ZrO$_{2}$ + 6.25 at.% Ba + 12.5 at.% Ta (cation basis), orthorhombic Pbca, antipolar, no applied stress, one SQS realization with cell contents Zr$_{26}$Ta$_{4}$Ba$_{2}$O$_{64}$
functional: r2SCAN+rVV10
effective coordination number of O: 3.2
mean interatomic distance from O to its bonded neighbors: 2.133 Å

ZrO$_{2}$ + 6.25 at.% La + 6.25 at.% Nb (cation basis), orthorhombic Pbca, antipolar, epitaxially strained to the (001) plane of the polar phase at +2% biaxial strain, in its own lowest-energy orientation, single Zr$_{28}$La$_{2}$Nb$_{2}$O$_{64}$ SQS
functional: r2SCAN+rVV10
effective coordination number of O: 3.3
mean interatomic distance from O to its bonded neighbors: 2.159 Å

Ca-substituted m-phase Hf$_{0.25}$Zr$_{0.75}$O$_{2}$ (P21/c) with a Ca cation fraction of 6.25% and a compensating O-vacancy fraction of 3.12%, no applied stress, one SQS realization with cell contents Zr$_{23}$Hf$_{7}$Ca$_{2}$O$_{62}$
functional: r2SCAN+rVV10
effective coordination number of O: 3.4
mean interatomic distance from O to its bonded neighbors: 2.139 Å

Ga-substituted m-phase Hf$_{0.25}$Zr$_{0.75}$O$_{2}$ (P21/c) with a Ga cation fraction of 12.5% and a compensating O-vacancy fraction of 3.12%, no applied stress, one SQS realization with cell contents Zr$_{21}$Hf$_{7}$Ga$_{4}$O$_{62}$
functional: r2SCAN+rVV10
effective coordination number of O: 3.3
mean interatomic distance from O to its bonded neighbors: 2.105 Å

scandium-doped o-Hf$_{0.75}$Zr$_{0.25}$O$_{2}$ (Pbcn), dopant content 12.5% of cation sites, compensating oxygen-vacancy content 3.12% of oxygen sites, no applied stress, one SQS realization with cell contents Hf$_{21}$Zr$_{7}$Sc$_{4}$O$_{62}$
functional: r2SCAN+rVV10
effective coordination number of O: 2.9
mean interatomic distance from O to its bonded neighbors: 2.080 Å

Pbcn-phase ZrO$_{2}$ with Ba and Nb substituting 6.25% and 12.5% of the cations, respectively, no applied stress, one SQS realization with cell contents Zr$_{26}$Nb$_{4}$Ba$_{2}$O$_{64}$
functional: r2SCAN+rVV10
effective coordination number of O: 2.7
mean interatomic distance from O to its bonded neighbors: 2.083 Å